DFT results

With r2SCAN+U, we obtain for Cr2BaO4 (#59) a spacing between the uppermost valence band and the next one of like spin of 0.00 eV.